{"compound": "La4PS2Sn", "space_group": "P2/m, No. 10", "method": "r2SCAN+rVV10", "permittivity at 633 nm (ε1)": 4.8, "permittivity at 633 nm (ε2)": 7.2}
{"compound": "W2TeSeS2", "space_group": "P3m1", "method": "r2SCAN+rVV10 shifted to the HSE06 gap", "refractive index at 589 nm (across c)": 4.34, "refractive index at 589 nm (along c)": 3.44}